Calculated properties

crystal, space group, case, functional, mean atomic volume [Å³/atom]
KAg3ZrSe2S2, No. 35, +2% (001) biaxial strain, PBEsol, 27.2
La2Mn2O5, Pbam, -, r2SCAN, 12.9
Ti3VCo4, P4/mmm, -, PBEsol, 12.5
Sr5Pt2Sn, No. 140, -, PBEsol, 31.5